Calculated properties

formula, space group, theory, result
Ba₂Mg₆CuZn intermetallic, Fm3̄m, DFT-r2SCAN, interband ε2 at 0.5 eV 16; interband ε2 at 0.75 eV 17; interband ε2 at 1 eV 25; interband ε2 at 1.25 eV 32; interband ε2 at 1.5 eV 26; interband ε2 at 2 eV 20
ThCu2Sn2, P4/nmm, DFT-r2SCAN, Bader partial charge averaged over Th sites 1.72 e; Bader partial charge averaged over Cu sites -0.46 e; Bader partial charge averaged over Sn sites -0.40 e
Nd2OSeF2, P63/m, DFT-r2SCAN, electron eff. mass (ab plane) 2.3 mₑ; electron effective mass along c 0.59 mₑ
CaLa₃Mg₂ intermetallic, P4/mmm, DFT-r2SCAN, E_f -0.06 eV per atom